{"formula": "Pd2NiO4", "sg": "Cmmm, no. 65", "xc": "r2SCAN", "remark": "doubtful: the cell and its end members may not have kept one structure", "energy of mixing ΔE_mix (reference states: Ni3O4 and Pd3O4, both in space group Cmmm) [meV/atom]": -43.82}
{"formula": "PdNi2O4", "sg": "Cmmm, no. 65", "xc": "r2SCAN+rVV10", "remark": "not the ground state; doubtful: the cell and its end members may not have kept one structure", "energy of mixing ΔE_mix (reference states: Ni3O4 and Pd3O4, both in space group Cmmm) [meV/atom]": -171.0}